Task: estimate the r²SCAN result for Li5FeN2 (space group Immm, orthorhombic).
Answer: average volume per atom 11.0 Å³/atom